Simulation summary

compound & system & functional & remark & result \\
\hline
B11 CuTi & (110) top surface, current in that plane and perpendicular to [1-10], single crystal with fully diffuse surfaces & r2SCAN + a Boltzmann size-effect model & not checked against measurements; its bulk resistivity comes from a calculation that missed its lab check & resistivity of a 5 nm wide square wire at 295 K 56.8 μΩ cm; resistivity of a 10 nm wide square wire at 295 K 41.2 μΩ cm; resistivity of a 20 nm wide square wire at 295 K 33.3 μΩ cm \\
a-Si3N4 surface bearing 4.3 NH2 groups and 4.3 NH groups per nm² & reaction N-H* + HfCp(NMe2)3 → N-Hf(C5H5)(NMe2)2* + HNMe2 (HfCp(NMe2)3 = (cyclopentadienyl)tris(dimethylamido)hafnium) at a full inhibitor layer of acetic acid (bound by AcOH + NH2* → C2H3O2* + NH3; 4.3 per nm²), 1.16 nm² cell & r2SCAN+rVV10 & not checked against measurements; from a constrained structure, not a true saddle; its edge-sharing tetrahedra may be unusually reactive; one patch of a glass that a learned potential made; the slab has a lower form & apparent activation energy relative to the separated reactants 1.17 eV; activation barrier from the adsorbed state 2.05 eV; ΔETS = ETS(with inhibitor) − ETS(without inhibitor), best site on each surface 1.66 eV \\